[PBE+D3(BJ)] demicheleite-(Br) (BiSBr) [Pnma], +1.5% biaxial strain in the (100) plane (remark: doubtful): hole mass (harmonic mean over directions) = 0.913 m_e
[PBEsol] orthorhombic KTlAl2F8 [No. 65]: hole mass (harmonic mean over directions) = 1.443 m_e
[PBE] orthorhombic La3TaO7 [No. 65] (remark: doubtful): hole mass (harmonic mean over directions) = 2.101 m_e
[r²SCAN] monoclinic Ge6SeTe5 [No. 8], biaxial ε∥ = +1%, (001) plane: hole mass (harmonic mean over directions) = 0.222 m_e, energy relative to the unstrained cell = 0.791 meV/atom, mean in-plane stress, positive in tension = 0.512 GPa
[mBJ] AgHgAsS3 [Cc]: hole mass (harmonic mean over directions) = 1.345 m_e
[PBEsol] HfZr2O6 [C2], +1.2% uniaxial strain along [100] (remark: doubtful): hole mass (harmonic mean over directions) = 2.111 m_e
[PBEsol] rhodochrosite (MnCO3) (remark: doubtful): hole mass (harmonic mean over directions) = 3.132 m_e
[optB88-vdW] Ta3SbO10 [Pmm2], -1.2% uniaxial strain along [001]: hole mass (harmonic mean over directions) = 1.905 m_e
[LDA] monoclinic Sc4AlInN6 [No. 6]: hole mass (harmonic mean over directions) = 0.618 m_e
[LDA] WS2, sheet: hole mass (harmonic mean over directions) = 0.413 m_e, mean in-plane Young's modulus of the sheet = 152.2 N/m
[r²SCAN] monoclinic SnSi2O6 [No. 5], at the lattice parameters of GeSi2O6: hole mass (harmonic mean over directions) = 2.582 m_e
[MS2] Ag3AsS3 [R3c]: hole mass (harmonic mean over directions) = 0.563 m_e
[LDA] tetragonal B3P2As [No. 119], under uniaxial strain of -1% in the [100] direction: hole mass (harmonic mean over directions) = 0.263 m_e, energy relative to the unstrained cell = 1.437 meV/atom, uniaxial stress, positive in tension = -3.784 GPa
[PBEsol+D3(BJ)] trigonal Ga4Te2SeS [No. 156] (remark: doubtful: the gap is so narrow that the bands may be inverted): hole mass (harmonic mean over directions) = 0.211 m_e
[LDA] MgZnSi2O6 [R3]: hole mass (harmonic mean over directions) = 2.101 m_e, shear modulus (Hill average) = 109.8 GPa, Young's modulus (Hill average) = 282.3 GPa, elastic constant C11 = 461.1 GPa, elastic constant C12 = 165.0 GPa
[optB86b-vdW] cubic BaTiO3 [No. 221], biaxial ε∥ = -0.75%, (001) plane: hole mass (harmonic mean over directions) = 1.115 m_e